Simulation summary

## body-centered cubic Mo, diffusion of the Ag_Mo-V_Mo complex, path: the lowest for long-range travel
RPBE results
diffusion energy barrier: 1.29 eV